{"formula": "tetragonal Rh4Co", "sg": "I4/m", "xc": "r2SCAN", "density [g/cm3]": 11.72, "average nearest-neighbor distance ⟨dNN⟩ [Å]": 2.631, "lattice parameter along the a axis [Å]": 5.934, "lattice constant c [Å]": 3.787, "average of the 12 shortest interatomic distances from the Co site [Å]": 2.655}
{"formula": "orthorhombic barium stannate (BaSnO3)", "sg": "Cmcm", "measured": "BaSnO3 (Pm-3m): density 7.24 g/cm³", "xc": "PBEsol", "density [g/cm3]": 6.928, "average nearest-neighbor distance ⟨dNN⟩ [Å]": 2.210, "lattice parameter along the a axis [Å]": 5.887, "b [Å]": 10.19, "lattice constant c [Å]": 14.57, "average of the 6 shortest interatomic distances from the Sn site [Å]": 2.064}
{"formula": "HfTiZrNi4Sb4", "sg": "I-4", "xc": "HSE06", "density [g/cm3]": 8.155, "average nearest-neighbor distance ⟨dNN⟩ [Å]": 2.533, "lattice parameter along the a axis [Å]": 5.987, "lattice constant c [Å]": 11.81, "average nearest-neighbor distance around Hf (CN = 4) [Å]": 2.580, "average nearest-neighbor distance around Ti (CN = 4) [Å]": 2.503}
{"formula": "GeO2", "sg": "C2/c", "measured": "GeO2 (phase not stated): density 4.228 g/cm³ (298 K)", "xc": "r2SCAN", "density [g/cm3]": 4.318, "average nearest-neighbor distance ⟨dNN⟩ [Å]": 1.742, "lattice parameter along the a axis [Å]": 14.13, "b [Å]": 4.930, "lattice constant c [Å]": 8.709, "∠(a, c) of the conventional cell [deg]": 127.3}
{"formula": "cubic TiMnRhPb", "sg": "F-43m", "xc": "r2SCAN", "density [g/cm3]": 11.13, "average nearest-neighbor distance ⟨dNN⟩ [Å]": 2.714, "lattice parameter along the a axis [Å]": 6.268, "average of the 8 shortest interatomic distances from the Pb site [Å]": 2.714}
{"formula": "trigonal CdHgMn2Te4", "sg": "P3m1", "xc": "HSE06", "remark": "not the ground state", "density [g/cm3]": 5.674, "average nearest-neighbor distance ⟨dNN⟩ [Å]": 2.799, "lattice parameter along the a axis [Å]": 4.594, "lattice constant c [Å]": 14.94, "average of the 4 shortest interatomic distances from the Mn site [Å]": 2.786}
{"formula": "rhombohedral SrGeS2", "sg": "R-3m", "xc": "HSE06", "density [g/cm3]": 3.911, "average nearest-neighbor distance ⟨dNN⟩ [Å]": 2.838, "lattice parameter along the a axis [Å]": 4.070, "lattice constant c [Å]": 19.93, "average of the 6 shortest interatomic distances from the Ge site [Å]": 2.796}
{"formula": "Hg2Sn2Bi3As", "sg": "C2", "xc": "r2SCAN", "density [g/cm3]": 7.998, "average nearest-neighbor distance ⟨dNN⟩ [Å]": 2.734, "lattice parameter along the a axis [Å]": 14.28, "b [Å]": 6.448, "lattice constant c [Å]": 6.699, "∠(a, c) of the conventional cell [deg]": 115.5}
{"formula": "tetragonal Li2CdSnTe4", "sg": "I-42m", "xc": "r2SCAN", "density [g/cm3]": 4.753, "average nearest-neighbor distance ⟨dNN⟩ [Å]": 2.760, "lattice parameter along the a axis [Å]": 6.390, "average of the 4 shortest interatomic distances from the Li site [Å]": 2.741}
{"formula": "YSbO4", "sg": "P21/c", "xc": "r2SCAN", "density [g/cm3]": 5.837, "average nearest-neighbor distance ⟨dNN⟩ [Å]": 2.009, "lattice parameter along the a axis [Å]": 5.832, "b [Å]": 4.932, "lattice constant c [Å]": 5.726, "∠(a, c) of the conventional cell [deg]": 108.4}
{"formula": "monoclinic WPtS3Se", "sg": "Cm", "xc": "r2SCAN+rVV10", "density [g/cm3]": 7.722, "average nearest-neighbor distance ⟨dNN⟩ [Å]": 2.379, "lattice parameter along the a axis [Å]": 12.98, "b [Å]": 3.377, "lattice constant c [Å]": 6.042, "∠(a, c) of the conventional cell [deg]": 115.8}
{"formula": "tetragonal cesium tungstate (Cs2WO4)", "sg": "I-42m", "xc": "HSE06", "density [g/cm3]": 3.643, "average nearest-neighbor distance ⟨dNN⟩ [Å]": 2.125, "lattice parameter along the a axis [Å]": 6.915, "lattice constant c [Å]": 9.792, "average of the 4 shortest interatomic distances from the Cs site [Å]": 3.000}